gas-phase reaction SiMe(OH)3 → Si(OH)3 + Me | a collision-limit estimate on ωB97M(2)//PBE0-D3(BJ) (remark: not checked against measurements) | common logarithm of an upper bound on the high-pressure-limit rate constant in s⁻¹ at 200 °C -27.2 | common logarithm of an upper bound on the high-pressure-limit rate constant in s⁻¹ at 300 °C -19.3 | common logarithm of an upper bound on the high-pressure-limit rate constant in s⁻¹ at 400 °C -13.8
reactant complex of the gas-phase reaction Al(CH3CH(CH3)O)(CH3)2 + Si(NH2)4 → Al(NHSi(NH2)3)(CH3CH(CH3)O)(CH3) + CH4, singlet; second reactant: a molecular model of an amino group; surface modeled: silicon nitride | ωB97X-D3(BJ) | length of the Al–C bond that is cleaved in the reaction 1.97 Å | Mayer bond order of the Al–C bond broken in the reaction 1.11 | length of the H–N bond that is cleaved in the reaction 1.02 Å | Mayer bond order of the H–N bond broken in the reaction 0.91 | aluminum–nitrogen distance for the bond that the reaction forms 2.05 Å | Al-N Mayer bond order (bond formed by the reaction) 0.55